Task: estimate the ωB97M(2) with measured sublimation enthalpies and rev-vdW-DF2's formation energy of the solid result for the reaction Ti(CH3)2Cp2(g) + 2 SiH3N(CH3)2(g) → TiSi2(s) + 2 CH3NCH2(g) + 6 C2H4(g) (remark: the same calculation in ωB97M-V missed its lab check).
Answer: ΔH_298K for the reaction 3.51 eV